Simulation summary

Within r²SCAN, La2PtP2 [P63/mmc] is found to have an absorption cross section per unit volume of a small sphere in water from 400 to 700 nm of 12 μm²/μm³ and an absorption cross section per unit volume of a small sphere in water from 700 to 1350 nm of 4.7 μm²/μm³.

Ti3Pd2Si3 [Cmcm, #63] was studied in r²SCAN, where its absorption cross section per unit volume of a small sphere in water from 400 to 700 nm equals 15 μm²/μm³ and its absorption cross section per unit volume of a small sphere in water from 700 to 1350 nm equals 4.9 μm²/μm³.

Ca2NiIr2 [Immm, #71] was studied in r²SCAN, where its absorption cross section per unit volume of a small sphere in water from 400 to 700 nm equals 14 μm²/μm³ and its absorption cross section per unit volume of a small sphere in water from 700 to 1350 nm equals 5.4 μm²/μm³.

Within r²SCAN, Sc2Ru2Si2C [C2/m] is found to have an absorption cross section per unit volume of a small sphere in water from 400 to 700 nm of 13 μm²/μm³ and an absorption cross section per unit volume of a small sphere in water from 700 to 1350 nm of 5.5 μm²/μm³.